formula & symmetry & method & volume [Å³/atom] \\
\hline
K3BiCl6 & Fm-3m & r²SCAN & 35.4 \\